DFT results

PBEsol predicts that random substitution of tungsten by gallium in cubic tungsten (W) (Im$\bar{3}$m) (N$_{defects}$/N$_{sites}$ = 12.0/100) has a shortest distance from Ga to the nearest Ga of 2.71 Å, a shortest distance from Ga to the nearest W of 2.67 Å and a shortest distance from W to the nearest W of 2.62 Å.